LDA predicts that SnNi$_{4}$Y [Cmmm] has a ΔH$_{f}$ of -0.44 eV per atom.
PBEsol gives MoMn$_{5}$ [C2/m] a volume of 11.4 Å³ per atom.
GFN1-xTB (tight binding) predicts that AlB3PAs3 [Pm] has a volume of 14.9 Å³ per atom.
PBEsol gives Cu2CaSiS4 [I-42m] a volume of 19.2 Å³ per atom.
r2SCAN predicts that ordered Ba$_{0.5}$Sr$_{0.5}$Cu$_{2}$ [Immm] has a ΔH$_{f}$ of -0.01 eV per atom.
PBEsol predicts that La$_{4}$Ba$_{3}$Se$_{9}$ [R3] has a bulk modulus B$_{0}$ of 44 GPa.
Measurements on unstrained SnZnAs2 (sphalerite) find a band gap of 0.7 eV (298 K, high-temperature form, approximate). HSE06 gives SnZnAs$_{2}$ [P$\bar{4}$m2] (lattice fixed to that of ZnSnP$_{2}$) a computed E$_{gap}$ of 0.94 eV.
PET-OMat-S (machine-learned potential) predicts that TlSnI3 (thallium tin triiodide) [R-3, no. 148] (remark: without LO-TO splitting) has an ω$_{max}$(Γ) of 111 cm^-1.
MS0 predicts that InCuNiHf [F$\bar{4}$3m] has a DOS within ~0.2 eV of E$_{F}$ of 0.397 states/eV per atom and a Fermi-surface average of v$_{F}$ of 4.723 10⁵ m/s.
HSE06 predicts that YLaSeTe [R3m] has a volume of 28.5 Å³ per atom.
WC gives Al$_{2}$RuTi [Fm$\bar{3}$m] (lattice fixed to that of TiAgAl$_{2}$) a computed E$_{gap}$ of 0.00 eV.
AM05 gives Cd2Hg3S3Se2 [Imm2] (+2.4% biaxial strain in the (001) plane) a computed E$_{gap}$ of 0.00 eV.
HSE06+D3(BJ) gives Bi$_{2}$Ag$_{2}$O$_{2}$SSe [P4mm] (remark: doubtful: it includes the strain energy of another functional's geometry) a ΔH$_{f}$ of -0.72 eV per atom.
r²SCAN+D3(BJ) predicts that ordered Na$_{0.5}$Li$_{0.5}$CaAs$_{0.5}$P$_{0.5}$ [Pmm2] (1/1 superlattice) has a volume of 24.6 Å³ per atom.
PBEsol gives SrPtO3 [P6322] a computed E$_{gap}$ of 1.99 eV.
SevenNet-0 (machine-learned potential) gives Ir2ZnGe [P4/mmm] a C$_{44}$ of 38.99 GPa, a Poisson's ratio ν$_{H}$ in the Hill approximation of 0.442, a longitudinal wave speed c$_{L}$ in a polycrystal of 3.754 km/s, an aggregate shear-wave velocity V$_{S}$ of 1.206 km/s and a Debye characteristic temperature from elastic data of 167.4 K.